Calculated properties

DFT (r2SCAN) run on Ca3PdAl3Ge2 (P-62m), (10-10) surface, 12.0 Å film finished: electron work function = 2.97 eV